harmonic transition-state theory on r2SCAN+rVV10//rev-vdW-DF2 predicts that dissociation of adsorbed N2H4 into 2 adsorbed NH2 on Ru(0001) at a Cl precoverage of 5.9 nm⁻² (slab area 1.02 × 10⁻¹⁴ cm² per cell) (remark: the same calculation in rev-vdW-DF2 missed its lab check on clean surfaces' barriers; any barrier to entering the layer is left out) has a log10 of the reaction probability per collision from the gas (300 °C, if the layer doesn't block it) of 0.0.
harmonic transition-state theory on RPBE//rev-vdW-DF2 predicts that NH3(a) → NH2(a) + H(a) on the Mo(321) surface with a preadsorbed bromine density of 7.2 atoms/nm² (slab area 1.11 × 10⁻¹⁴ cm² per cell) (remark: any barrier to entering the layer is left out) has a log10 of the reaction probability per collision from the gas (300 °C, if the layer doesn't block it) of -8.2.
harmonic transition-state theory on RPBE//rev-vdW-DF2 gives the step N2H4* → NH2NH* + H* on hfac-precovered Rh(211) (1.7 hfac/nm²) (1.78 nm² cell, hfac: hexafluoroacetylacetonate) (remark: the layer has a lower arrangement that the search missed; the barrier may be too high, as the path starts above the reactants' lowest state; the layer rearranges into a higher form than its reference, and a lower one may exist; the search may have missed a lower arrangement of the layer; any barrier to entering the layer is left out) a log10 of the reaction probability per collision from the gas (300 °C, if the layer doesn't block it) of -5.1.